## Rh2Zn4GeSi [P-6m2]
MACE-MPA-0 (machine-learned potential) results
volume: 15 Å³/atom